ωB97X-D3(BJ) gives the gas-phase ligand exchange TiCpCl3 + BH3 → TiHCpCl2 + BH2Cl a Ti-Cl distance (reacting bond in the first reactant) of 2.21 Å, a Ti-Cl Mayer bond order (reacting bond in the first reactant) of 1.14, a Hirshfeld charge on the Ti in the first reactant of 0.35 e, a B-H distance (reacting bond in the second reactant) of 1.20 Å, a B-H Mayer bond order (reacting bond in the second reactant) of 0.98 and a Hirshfeld charge on the B in the second reactant of 0.18 e.
ωB97X-D3(BJ) predicts that gaseous TiCl3(NH2)⁻ (doublet, anion of: amidotrichlorotitanium) has a Ti-Cl distance (center to ligand) of 2.315 Å, a Ti-N distance of 1.914 Å, a smallest Cl-Ti-Cl angle of 110 degrees, a largest Cl-Ti-Cl angle of 112 degrees and a Cl-Ti-N angle of 108 degrees.